{"compound": "orthorhombic PdGeS₃", "space_group": "Pnnm, #58", "method": "rev-vdW-DF2", "formation energy [eV atom⁻¹]": -0.37}
{"compound": "triclinic SeO", "space_group": "P1, #1", "method": "r²SCAN+rVV10", "formation energy [eV atom⁻¹]": -0.52}
{"compound": "tetragonal Bi₄Al₃Ta₃", "space_group": "P4/mmm, #123", "method": "r²SCAN+rVV10", "formation energy [eV atom⁻¹]": 0.08}
{"compound": "monoclinic Al₂Co₅W₆", "space_group": "C2/m, #12", "method": "r2SCAN", "formation energy [eV atom⁻¹]": -0.04}
{"compound": "orthorhombic Ir₂Sc₆B", "space_group": "Immm, #71", "method": "r2SCAN", "formation energy [eV atom⁻¹]": -0.56}
{"compound": "orthorhombic TaTiF₇", "space_group": "Pnnm, #58", "method": "r²SCAN+U+rVV10", "formation energy [eV atom⁻¹]": -3.42}
{"compound": "GdIn3O6", "space_group": "R3", "method": "r2SCAN", "formation energy [eV atom⁻¹]": -2.27}
{"compound": "orthorhombic NbTaIrO₇", "space_group": "Pna2₁, #33", "method": "r²SCAN+rVV10", "formation energy [eV atom⁻¹]": -2.36}
{"compound": "Y4N2Se2S", "space_group": "C2/m", "method": "r2SCAN", "formation energy [eV atom⁻¹]": -2.17}
{"compound": "2H-WTe2", "space_group": "P63/mmc", "system": "no spin", "experiment": "WTe2 (Pmn21): formation enthalpy = -38 kJ/mol (single crystal, 298.15 K, fluorine combustion calorimetry)", "method": "r²SCAN+rVV10", "formation energy [eV atom⁻¹]": -0.08}
{"compound": "Cu3FeGaRh3O9", "space_group": "P3m1", "method": "r²SCAN+U", "formation energy [eV atom⁻¹]": -1.16}
{"compound": "monoclinic ZnAg₂Tc", "space_group": "P2/m, #10", "method": "r2SCAN", "formation energy [eV atom⁻¹]": -0.01}
{"compound": "Cr4CoAl3", "space_group": "P4/mmm", "method": "r2SCAN", "formation energy [eV atom⁻¹]": -0.21}
{"compound": "tetragonal Al₄NiCo₂", "space_group": "I4/mmm, #139", "method": "r2SCAN", "formation energy [eV atom⁻¹]": -0.46}
{"compound": "tetragonal Cu₂CoGeAs₃", "space_group": "P4/nmm, #129", "method": "r²SCAN+rVV10", "formation energy [eV atom⁻¹]": 0.03}
{"compound": "orthorhombic TeS₂", "space_group": "P2₁2₁2, #18", "method": "r²SCAN+rVV10", "formation energy [eV atom⁻¹]": 0.05}